1. AgC2O2 [C2/m]: DD-r²SCANH with spin-orbit coupling calculated VBM–CBM gap 3.71 eV